Computed values

compound	symmetry	functional	R at λ = 450 nm [%]	R at λ = 550 nm [%]	R at λ = 633 nm [%]	R at λ = 650 nm [%]
ScPd2In4	P4/mmm	DFT-r2SCAN	45	49	55	56
IrGa	C2/m	DFT-r2SCAN	44	50	55	55
HfPd3Zn2	P-3m1	DFT-r2SCAN	37	42	58	60
Sc2CuAg	Fm-3m	DFT-r2SCAN	34	32	46	48
Mg3Ir	P63cm	DFT-r2SCAN	57	58	56	55
ScZr12Zn3	P4/mmm	DFT-r2SCAN	57	58	62	63
Pd4PtAu3	I4/mmm	DFT-r2SCAN	58	63	66	67
Ba3YIn2O6	P-3m1	DFT-r2SCAN	23	14	13	13
SrPtAu2In	Imm2	DFT-r2SCAN	52	54	59	60
In2TiTa2S6	C2/m	DFT-r2SCAN	32	36	37	38
Sc4ZrCo	P4/mmm	DFT-r2SCAN	46	48	50	51
PdAuAl4	P4/mmm	DFT-r2SCAN	18	79	89	90
NdRhGe	Pnma	DFT-r2SCAN	46	47	45	44
BaIr3Sn2	P6/mmm	DFT-r2SCAN	43	60	62	60
AgAl7	R-3m	DFT-r2SCAN	87	87	87	87
InAl5	C2/m	DFT-r2SCAN	92	91	91	91
ordered CaHg0.75Cd0.25	R-3m	DFT-r2SCAN	54	58	69	69
ScCo2Ga3	P6/mmm	DFT-r2SCAN	42	43	52	52
Ti4CuGaN2	P-6m2	DFT-r2SCAN	52	50	50	50
Ta3Mo13	Amm2	DFT-r2SCAN	59	59	60	61
Sn3TeSe8	R-3m	r2SCAN+rVV10	42	37	35	35
BaIn4	I4/mmm	DFT-r2SCAN	66	61	59	58
LaPdIn	Pnma	DFT-r2SCAN	49	53	54	55
Sc2Cu2Zn	Immm	DFT-r2SCAN	45	56	65	66
Y2Au2GeSi	P3m1	DFT-r2SCAN	49	61	63	63
Y2MgCoC	P4/mmm	DFT-r2SCAN	50	48	50	50
AgSnTeS4	Imma	DFT-r2SCAN	45	39	34	32
ZrCr5P3	P21/m	DFT-r2SCAN	51	54	56	56
AgTe	C2/m	r2SCAN+rVV10	31	47	48	48
Ni5Zn4Ga	P4/mmm	DFT-r2SCAN	40	55	62	63
ordered Ag3In0.5Al0.5	P4/mmm	DFT-r2SCAN	68	78	84	84
Ba2Pd2Sn	C2/c	DFT-r2SCAN	42	51	51	51